Computed values

Q: What does DFT-LDA give for the (001) surface of cassiterite (SnO2) (4.8 Å slab) (remark: doubtful: it includes the strain energy of another functional's geometry)?
A: The specific surface energy is 2.40 J/m2.

Q: What does DFT (PBEsol) give for neutral platinum on the copper site (Pt_Cu) (next to 8 Al and 2 Ru) in Al8Cu2PtRu (#21) (36-atom cell, chemical potentials of the pure elements)?
A: The defect formation enthalpy ΔHf is -1.27 eV.

Task: estimate the DFT (PBE) result for the (001) surface of rocksalt ZrN (11.5 Å slab).
Answer: vacuum work function 2.31 eV
Experimentally, ZrN (Fm-3m) has a work function of 3.9 eV.

Q: What does DFT (PBEsol) give for the (100) surface of Ga2AlAs2Sb (Pmn21) (8.2 Å film)?
A: The ionization potential is 4.96 eV.

Q: What does PET-MAD-S 1.6+D3(BJ) (machine-learned potential) give for TaVNb2O10 (P1)?
A: The S-wave velocity of the polycrystalline material is 3.086 km s⁻¹ and the Debye characteristic temperature from elastic data is 434.6 K.

Q: What does vdW-DF-cx give for an aluminum-for-germanium substitution (Al_Ge) (site 2 of 5) in SiGe7 (#38) (on 1 of 28 sublattice sites) (remark: doubtful: it includes the strain energy of another functional's geometry)?
A: The substitution energy is 0.23 eV.

Task: estimate the PBE+D4 result for the (101) surface of θ-Al2Cu (I4/mcm) (7.5 Å film).
Answer: electronic DOS in a window of about ±0.2 eV centered on the Fermi energy 0.355 states/eV per atom

Q: What does r2SCAN meta-GGA give for a nanosheet of Ga8Se5Te3 (remark: doubtful)?
A: The electron affinity (EA) is 3.76 eV.

Q: What does DFT (PBE) give for a neutral Ge-on-Co antisite in B20 CoGe (P213) (32-atom cell, Co-rich) (remark: doubtful: it includes the strain energy of another functional's geometry)?
A: The defect formation enthalpy ΔHf is 4.07 eV.

Task: estimate the HSE06+D3(BJ) result for a germanium-for-nitrogen substitution (Ge_N) (site 3 of 6) in Al2Ga3InN6 (#156) (on 1 of 18 sublattice sites).
Answer: theoretical E_LUMO − E_HOMO 0.000 eV

Q: What does GW (G0W0@PBE) give for SnGe3O8 (#12)?
A: The theoretical band gap is 3.11 eV.

Q: What does HSE06@PBE give for Cd2PI (#160)?
A: The theoretical minimum vertical band gap is 0.832 eV.

Q: What does rev-vdW-DF2 give for Se3S (Im-3m)?
A: The ΔEf is 0.16 eV per atom.

Q: What does SevenNet-0 (machine-learned potential) give for CoRuSi2 (#4)?
A: The G_Hill is 54.68 GPa and the Young's modulus (Voigt–Reuss–Hill average) is 149.9 GPa.

Task: estimate the AM05 result for rocksalt PbSe (#225).
Answer: theoretical band gap 0.28 eV
Experiment gives it a band gap of 0.26 eV (rocksalt, direct).

Q: What does DFT (PBE) give for SnGeO4 (#3)?
A: The ΔEf is -1.47 eV per atom.

Task: estimate the PBE+D3 result for chalcopyrite CuInS2 (I-42d).
Answer: theoretical E_LUMO − E_HOMO 0.021 eV

Task: estimate the HSE06 hybrid DFT result for a nanosheet of ZrSSe (remark: doubtful).
Answer: electron affinity (EA) 4.87 eV

Q: What does rev-vdW-DF2 give for Cr2ReMoO12 (Pm)?
A: The enthalpy of mixing ΔH_mix from the P21/m end members CrMoO6 and CrReO6 is -1.798 meV atom⁻¹.

Task: estimate the DFT (PBEsol) result for an antimony-for-tellurium substitution (Sb_Te) in Sn2S3Te (#156) (on 1 of 4 sublattice sites) (remark: doubtful: it includes the strain energy of another functional's geometry).
Answer: substitution energy 0.43 eV

Q: What does optB88-vdW give for the (11-20) surface of CaBaF4 (#166) (4.1 Å slab) (remark: doubtful: it includes the strain energy of another functional's geometry)?
A: The specific surface energy is 0.52 J/m2.

Task: estimate the r2SCAN meta-GGA result for an indium-for-silicon substitution (In_Si) in 3C-SiC (on 1 of 16 sublattice sites) (remark: doubtful).
Answer: substitution energy 4.40 eV

Task: estimate the r2SCAN+rVV10 result for BiNbLi2O6 (#146).
Answer: S-wave velocity of the polycrystalline material 2.410 km s⁻¹ and Debye characteristic temperature from elastic data 354.4 K

Task: estimate the r2SCAN+SOC result for the (100) surface of RhThSi3 (#107) (4.2 Å slab).
Answer: vacuum work function 4.38 eV

Task: estimate the PBE+D3(BJ) result for Ti4HfSe10 (#164).
Answer: electronic DOS in a window of about ±0.4 eV centered on the Fermi energy 0.296 states/eV per atom

Q: What does PET-OMAD-S (machine-learned potential) give for the (110) surface of HfZrN2 (#123) (4.5 Å slab)?
A: The specific surface energy is 1.45 J/m2.

Task: estimate the DFT (PBE) result for a (110) film of TiO2 (about 13 Å thick, with Se for the outermost O).
Answer: ionization potential 5.49 eV

Q: What does PET-OMat-S (machine-learned potential) give for the (010) surface of orthorhombic CaCl2 (#58) (16.2 Å slab)?
A: The specific surface energy is 0.24 J/m2.

Task: estimate the DFT (PBEsol) result for PdLi3Pt6 (#6).
Answer: ρ_calc 15.29 g/cc, average nearest-neighbour interatomic distance 2.640 angstrom, a 4.663 angstrom, cell parameter along the b axis 2.704 angstrom, c-axis length 11.30 angstrom and conventional unit-cell parameter β 98.32 deg

Q: What does HSE06@PBE give for the (110) surface of zinc-blende SiGe (F-43m) (9.9 Å film, hydrogen-capped)?
A: The electron affinity (EA) is 3.16 eV.

Task: estimate the rev-vdW-DF2 result for the (110) surface of WTiSi4 (#22) (6.1 Å slab) (remark: doubtful: it includes the strain energy of another functional's geometry).
Answer: specific surface energy 2.61 J/m2

Q: What does DFT-LDA give for WCTe (#36) (remark: doubtful: it includes the strain energy of another functional's geometry)?
A: The ΔEf is 0.59 eV per atom.